Bi2Sb2P3Br3 [Cm] by DFT (PBEsol) → avg. 1NN shell distance (Br site) 2.818 Å
monoclinic CuAg2TeS3Br [Cm] by DFT (PBE) → avg. 1NN shell distance (Br site) 2.571 Å